Computed values

AMSET without the carriers' screening of phonons (r²SCAN's bands fitted to HSE06's, with spin-orbit coupling) gives antifluorite Mg2Ge (Fm-3m, #225) (temperature: 600, bands: hse06, carriers: electrons, doping: 19) a share of polar phonons in the pure crystal's scattering of electrons at 600 K of 84 %, a rate at which polar phonons scatter electrons in the pure crystal at 600 K of 53.9 per ps and a Seebeck coefficient with 10¹⁹ electrons per cm³ at 600 K by AMSET of -302 μV/K.